{"formula": "CdBr2", "case": "sheet", "xc": "r²SCAN", "ionization energy [eV]": 7.63}
{"formula": "Sn2SeTe", "case": "sheet", "xc": "r2SCAN-L", "ionization energy [eV]": 4.15}